Calculated properties

- Al5Ga (No. 5): DFT-PBEsol (remark: doubtful: the cell and its end members may not have kept one structure) ΔH_mix from the R-3m end members Ga and Al -28.59 meV per atom